Calculated properties

formula & symmetry & method & magnetic moment per atom [Bohr magnetons per atom] \\
\hline
Fe$_3$Co$_3$Ni$_2$ & Fmmm & DFT-r2SCAN & 1.9 \\
ScInGaCrO$_6$ & R3 & LDA+U & 0.3 \\